Benchmark for NdGa6 (P4/nbm)

### Lattice constant c
| source | value | notes |
|---|---|---|
| GGA-PBEsol | 7.645 Å | calculated |
| lab | 7.608 Å | Ga6Pu type |

### Lattice constant a
| source | value | notes |
|---|---|---|
| GGA-PBEsol | 5.897 Å | calculated |
| lab | 5.991 Å | Ga6Pu type |